DFT results

Pt₂Sc₃Sn₃(10-10) surface (#189), slab thickness = 12.8 Å by HISS -> workfunction 3.96 eV